First-principles data

MnN (Fm-3m) | AM05 | density of electronic states g(E) within roughly 0.2 eV on either side of the Fermi level: 0.609 states/eV per atom | average Fermi velocity: 5.049 10⁵ m/s | spin polarisation near the Fermi level: -15.23 % | maximum local spin moment: 2.545 Bohr magnetons | relative energy vs. the sphalerite-type polymorph: 112.5 meV atom⁻¹ [measured: MnN (θ, tetragonally distorted rocksalt, I4/mmm): ordered moment = 3.3 μB (for Mn, 298 K, neutron powder diffraction)]